We ran MACE-MPA-0 (machine-learned potential) on Ti3Ni2Ga (space group P4/mmm) and found that its mean atomic volume is 14.4 Å³/atom.